With r2SCAN meta-GGA, we obtain for the neutral O vacancy (VO) in cubic cobalt oxide Co3O4 (#227) a M_tot(with vacancy) − M_tot(pristine) of 0.00 μ_B.
With r2SCAN+rVV10, we obtain for the (100) surface of As2Se2S (C2/m) a VBM depth below vacuum of 5.36 eV.
With r2SCAN+rVV10, we obtain for monoclinic InIBr (#5) a theoretical density of 4.48 g/cc, an energy relative to competing phases of 41 meV per atom and an atomisation energy per atom of 2.58 eV atom⁻¹.
Calculations on triclinic NaAg7Cd4Si4S16 (#1) with r2SCANh yield a V/N of 22.4 Å³ per atom.